First-principles data

With HSE06 on r2SCAN geometries, we obtain for a Zn atom (neighbours O at 1.93, 1.98 and 1.99 Å; nearest metal Ga at 2.99 Å; 2.12 Å from the defect) at an O vacancy (charge +1; the missing O was bonded to 1 In, 1 Ga and 2 Zn; nearest metals Ga at 1.8 Å, Zn at 2.1 Å, Zn at 2.5 Å, In at 2.6 Å and Ga at 3.5 Å) in amorphous InGaZnO4 (cooled at 3 K/ps) (remark: not checked against measurements; a learned potential made the glass; it may ionize in a larger cell; the isotropic part lacks core polarization; this form is never the stable one in HSE06) a zinc-67 isotropic hyperfine constant of 172 MHz, a principal ⁶⁷Zn hyperfine coupling constant of smallest magnitude of 163 MHz, a principal value of A(⁶⁷Zn) with the second-largest magnitude of 164 MHz and a largest-magnitude principal value of the ⁶⁷Zn hyperfine tensor of 187 MHz. With HSE06 on r2SCAN geometries, we obtain for a Zn atom (neighbours O at 1.94, 1.95 and 1.99 Å; nearest metal Ga at 2.94 Å; 1.75 Å from the defect) with the most spin in its sphere at an O vacancy (charge +1; the missing O was bonded to 1 In and 2 Zn; nearest metals Zn at 1.7 Å, Zn at 2.2 Å, In at 2.2 Å, Zn at 2.8 Å and In at 3.2 Å) in amorphous phase of In-Ga-Zn-O with 1:1:2 cation stoichiometry (remark: not checked against measurements; a learned potential made the glass; it may ionize in a larger cell; the isotropic part lacks core polarization; this form is never the stable one in HSE06) a zinc-67 isotropic hyperfine constant of 292 MHz, a principal ⁶⁷Zn hyperfine coupling constant of smallest magnitude of 283 MHz, a principal value of A(⁶⁷Zn) with the second-largest magnitude of 285 MHz and a largest-magnitude principal value of the ⁶⁷Zn hyperfine tensor of 308 MHz. With r²SCAN, we obtain for a Zn atom (neighbours O at 1.94, 1.96, 2.00 and 2.09 Å; nearest metal Ga at 2.86 Å; 4.67 Å from the defect) at an O vacancy holding one H (charge 0; as H on metal; the missing O was bonded to 1 Ga and 3 Zn; nearest metals Ga at 1.7 Å, Zn at 2.1 Å, Zn at 2.1 Å, Zn at 2.5 Å and Ga at 3.2 Å) in amorphous Ga-Zn-O with Ga:Zn = 1:5 (remark: not checked against measurements; a learned potential made the glass; the isotropic part lacks core polarization; this form is never the stable one in HSE06) a zinc-67 isotropic hyperfine constant of 5.5 MHz, a principal ⁶⁷Zn hyperfine coupling constant of smallest magnitude of 4.9 MHz, a principal value of A(⁶⁷Zn) with the second-largest magnitude of 5.1 MHz and a largest-magnitude principal value of the ⁶⁷Zn hyperfine tensor of 6.4 MHz. With LAK on r2SCAN geometries, we obtain for a Zn atom (neighbours O at 1.93, 1.99 and 1.99 Å; nearest metal Zn at 2.83 Å; 1.96 Å from the defect) at an O vacancy (charge +1; the missing O was bonded to 1 In and 2 Zn; nearest metals Zn at 1.7 Å, Zn at 2.0 Å, In at 2.4 Å, In at 3.4 Å and Zn at 3.6 Å) in amorphous In-Zn oxide (In:Zn = 1:1) (remark: not checked against measurements; a learned potential made the glass; the structure isn't a minimum in HSE06; it may ionize in a larger cell; the isotropic part lacks core polarization; this form is never the stable one in HSE06) a zinc-67 isotropic hyperfine constant of 167 MHz, a principal ⁶⁷Zn hyperfine coupling constant of smallest magnitude of 156 MHz, a principal value of A(⁶⁷Zn) with the second-largest magnitude of 160 MHz and a largest-magnitude principal value of the ⁶⁷Zn hyperfine tensor of 186 MHz. Calculations on a Zn atom (neighbours O at 1.93, 1.93, 1.99 and 2.04 Å; nearest metal Zn at 2.69 Å; 2.54 Å from the defect) at interstitial H (charge 0; as H on metal; nearest metals Zn at 1.7 Å, Zn at 2.1 Å, Zn at 2.5 Å, Zn at 2.8 Å and Zn at 3.1 Å) in amorphous In-Zn-O with In:Zn = 1:3 with LAK on r2SCAN geometries (remark: a learned potential made the glass; the structure isn't a minimum in HSE06; the isotropic part lacks core polarization; this form is never the stable one in HSE06) yield a zinc-67 isotropic hyperfine constant of -8.4 MHz, a principal ⁶⁷Zn hyperfine coupling constant of smallest magnitude of -7.4 MHz, a principal value of A(⁶⁷Zn) with the second-largest magnitude of -8.3 MHz and a largest-magnitude principal value of the ⁶⁷Zn hyperfine tensor of -9.5 MHz. With LAK on r2SCAN geometries, we obtain for a Zn atom (neighbours O at 1.85, 1.95 and 1.96 Å; nearest metal Ga at 3.01 Å; 2.14 Å from the defect) at an O vacancy (charge +1; the missing O was bonded to 1 Ga and 2 Zn; nearest metals Ga at 1.7 Å, Zn at 2.0 Å, Zn at 2.1 Å, Zn at 2.9 Å and Zn at 3.8 Å) in amorphous Ga-Zn-O with Ga:Zn = 1:1 (remark: not checked against measurements; a learned potential made the glass; the isotropic part lacks core polarization; this form is never the stable one in HSE06) a zinc-67 isotropic hyperfine constant of -10.2 MHz, a principal ⁶⁷Zn hyperfine coupling constant of smallest magnitude of -2.6 MHz, a principal value of A(⁶⁷Zn) with the second-largest magnitude of -12.4 MHz and a largest-magnitude principal value of the ⁶⁷Zn hyperfine tensor of -15.6 MHz. With r²SCAN, we obtain for the metal with the most spin at interstitial H (charge 0; with a neutral H atom or a hole on O) in amorphous phase of In-Ga-Zn-O with 2:1:3 cation stoichiometry (remark: a learned potential made the glass; the isotropic part lacks core polarization; such forms are almost never the stable ones; most sites ionize in HSE06) an isotropic ⁶⁷Zn hyperfine coupling (mean over 4 sites where that is Zn) of -19.0 MHz, an isotropic ⁶⁷Zn hyperfine coupling (lowest of 4 sites where that is Zn) of -58.0 MHz, an isotropic ⁶⁷Zn hyperfine coupling (highest of 4 sites where that is Zn) of 30.0 MHz and a scatter (1σ) of the isotropic ⁶⁷Zn hyperfine coupling (over 4 sites where that is Zn) of 36 MHz. With HSE06 on r2SCAN geometries, we obtain for a Zn atom (neighbours O at 1.95, 1.96, 2.14 and 2.18 Å; nearest metal Zn at 2.91 Å; 1.96 Å from the defect) at an O vacancy (charge +1; the missing O was bonded to 4 Zn; nearest metals Zn at 1.9 Å, Zn at 2.0 Å, Zn at 2.3 Å, Zn at 2.5 Å and Zn at 2.6 Å) in amorphous phase of In-Ga-Zn-O with 1:3:6 cation stoichiometry (remark: not checked against measurements; a learned potential made the glass; it may ionize in a larger cell; the isotropic part lacks core polarization; this form is never the stable one in HSE06) a zinc-67 isotropic hyperfine constant of 133 MHz, a principal ⁶⁷Zn hyperfine coupling constant of smallest magnitude of 126 MHz, a principal value of A(⁶⁷Zn) with the second-largest magnitude of 128 MHz and a largest-magnitude principal value of the ⁶⁷Zn hyperfine tensor of 143 MHz. With LAK on r2SCAN geometries, we obtain for a Zn atom (neighbours O at 1.97, 1.99, 2.00 and 2.25 Å; H at 1.75 Å; nearest metal Zn at 2.89 Å; 1.75 Å from the defect) at interstitial H (charge 0; as H on metal; nearest metals Zn at 1.7 Å, Zn at 1.9 Å, In at 2.7 Å, Ga at 3.1 Å and In at 3.3 Å) in amorphous phase of In-Ga-Zn-O with 3:1:2 cation stoichiometry (remark: a learned potential made the glass; the structure isn't a minimum in HSE06; the isotropic part lacks core polarization; this form is never the stable one in HSE06) a zinc-67 isotropic hyperfine constant of -16.7 MHz, a principal ⁶⁷Zn hyperfine coupling constant of smallest magnitude of -1.4 MHz, a principal value of A(⁶⁷Zn) with the second-largest magnitude of -18.9 MHz and a largest-magnitude principal value of the ⁶⁷Zn hyperfine tensor of -29.8 MHz. Calculations on a Zn atom (neighbours O at 1.89, 1.93 and 1.97 Å; nearest metal Zn at 2.77 Å; 2.26 Å from the defect) at an O vacancy (charge +1; the missing O was bonded to 2 In and 2 Zn; nearest metals In at 2.0 Å, Zn at 2.3 Å, Zn at 2.5 Å, In at 2.7 Å and Zn at 3.2 Å) in amorphous In-Zn-O with In:Zn = 1:2 with r²SCAN (remark: not checked against measurements; a learned potential made the glass; it may ionize in a larger cell; the isotropic part lacks core polarization; this form is never the stable one in HSE06) yield a zinc-67 isotropic hyperfine constant of 89.0 MHz, a principal ⁶⁷Zn hyperfine coupling constant of smallest magnitude of 81.0 MHz, a principal value of A(⁶⁷Zn) with the second-largest magnitude of 84.0 MHz and a largest-magnitude principal value of the ⁶⁷Zn hyperfine tensor of 102 MHz. With HSE06 on r2SCAN geometries, we obtain for a Zn atom (neighbours O at 1.93, 1.95, 2.08 and 2.10 Å; H at 1.79 Å; nearest metal Zn at 2.94 Å; 1.79 Å from the defect) at interstitial H (charge 0; as H on metal; nearest metals Zn at 1.8 Å, Zn at 1.9 Å, Zn at 2.8 Å, Zn at 3.1 Å and Ga at 3.3 Å) in amorphous Ga-Zn-O with Ga:Zn = 2:1 (remark: a learned potential made the glass; the isotropic part lacks core polarization; this form is never the stable one in HSE06) a zinc-67 isotropic hyperfine constant of -43.9 MHz, a principal ⁶⁷Zn hyperfine coupling constant of smallest magnitude of -27.8 MHz, a principal value of A(⁶⁷Zn) with the second-largest magnitude of -47.3 MHz and a largest-magnitude principal value of the ⁶⁷Zn hyperfine tensor of -56.4 MHz. Calculations on a Zn atom (neighbours O at 1.88, 1.95, 2.00 and 2.02 Å; nearest metal Ga at 2.56 Å; 3.62 Å from the defect) at an O vacancy holding one H (charge 0; as H on metal; the missing O was bonded to 1 Ga and 2 Zn; nearest metals Zn at 1.4 Å, Zn at 2.0 Å, Ga at 2.6 Å, Ga at 3.2 Å and Zn at 3.5 Å) in amorphous Ga-Zn-O with Ga:Zn = 1:2 with LAK on r2SCAN geometries (remark: not checked against measurements; a learned potential made the glass; the isotropic part lacks core polarization; this form is never the stable one in HSE06) yield a zinc-67 isotropic hyperfine constant of -8.3 MHz, a principal ⁶⁷Zn hyperfine coupling constant of smallest magnitude of -8.1 MHz, a principal value of A(⁶⁷Zn) with the second-largest magnitude of -8.2 MHz and a largest-magnitude principal value of the ⁶⁷Zn hyperfine tensor of -8.7 MHz. Calculations on a Zn atom (neighbours O at 1.95, 1.98, 2.08 and 2.18 Å; H at 1.73 Å; nearest metal Zn at 3.06 Å; 1.73 Å from the defect) at interstitial H (charge 0; as H on metal; nearest metals Zn at 1.7 Å, Zn at 2.0 Å, Zn at 3.0 Å, Zn at 3.2 Å and In at 3.3 Å) in amorphous phase of In-Ga-Zn-O with 1:1:4 cation stoichiometry with HSE06 on r2SCAN geometries (remark: a learned potential made the glass; the structure isn't a minimum in HSE06; the isotropic part lacks core polarization; this form is never the stable one in HSE06) yield a zinc-67 isotropic hyperfine constant of -70.9 MHz, a principal ⁶⁷Zn hyperfine coupling constant of smallest magnitude of -51.2 MHz, a principal value of A(⁶⁷Zn) with the second-largest magnitude of -71.3 MHz and a largest-magnitude principal value of the ⁶⁷Zn hyperfine tensor of -90.0 MHz. Calculations on a Zn atom (neighbours O at 1.97, 1.98, 2.15 and 2.20 Å; nearest metal In at 3.06 Å; 2.03 Å from the defect) at an O vacancy (charge +1; the missing O was bonded to 3 In and 1 Zn; nearest metals Zn at 2.0 Å, In at 2.1 Å, In at 2.6 Å, In at 3.1 Å and Zn at 3.6 Å) in amorphous In-Ga-Zn oxide (In:Ga:Zn = 4:2:3) with LAK on r2SCAN geometries (remark: not checked against measurements; a learned potential made the glass; it may ionize in a larger cell; the isotropic part lacks core polarization; this form is never the stable one in HSE06) yield a zinc-67 isotropic hyperfine constant of 73.4 MHz, a principal ⁶⁷Zn hyperfine coupling constant of smallest magnitude of 70.6 MHz, a principal value of A(⁶⁷Zn) with the second-largest magnitude of 71.7 MHz and a largest-magnitude principal value of the ⁶⁷Zn hyperfine tensor of 78.0 MHz. Calculations on a Zn atom (neighbours O at 2.06, 2.07, 2.07, 2.11 and 2.23 Å; nearest metal Zn at 2.81 Å; 4.23 Å from the defect) at an O vacancy (charge +1; the missing O was bonded to 3 In; nearest metals In at 2.0 Å, In at 2.0 Å, In at 2.2 Å, Zn at 3.2 Å and Zn at 3.2 Å) in amorphous In-Zn-O with In:Zn = 1:5 with HSE06 on r2SCAN geometries (remark: not checked against measurements; a learned potential made the glass; it may ionize in a larger cell; the isotropic part lacks core polarization; this form is never the stable one in HSE06) yield a zinc-67 isotropic hyperfine constant of 8.2 MHz, a principal ⁶⁷Zn hyperfine coupling constant of smallest magnitude of 7.6 MHz, a principal value of A(⁶⁷Zn) with the second-largest magnitude of 7.8 MHz and a largest-magnitude principal value of the ⁶⁷Zn hyperfine tensor of 9.3 MHz. Calculations on a Zn atom (neighbours O at 1.95, 2.01, 2.05 and 2.26 Å; nearest metal Ga at 2.81 Å; 1.78 Å from the defect) at an O vacancy (charge +1; the missing O was bonded to 2 Ga and 1 Zn; nearest metals Zn at 1.8 Å, Ga at 1.8 Å, Ga at 2.3 Å, Zn at 3.5 Å and In at 3.6 Å) in amorphous In-Ga-Zn oxide (In:Ga:Zn = 1:4:1) with LAK on r2SCAN geometries (remark: not checked against measurements; a learned potential made the glass; the isotropic part lacks core polarization; this form is never the stable one in HSE06) yield a zinc-67 isotropic hyperfine constant of 137 MHz, a principal ⁶⁷Zn hyperfine coupling constant of smallest magnitude of 126 MHz, a principal value of A(⁶⁷Zn) with the second-largest magnitude of 128 MHz and a largest-magnitude principal value of the ⁶⁷Zn hyperfine tensor of 157 MHz.